Task: estimate the HSE result for Cd2Ge2As3P (space group C2).
Answer: theoretical VBM–CBM gap 0.74 eV

Q: What does r²SCAN give for As2 Sb1 Se6(13-1) surface (space group C2/c, monoclinic)?
A: The surface energy σ is 0.08 J/m2.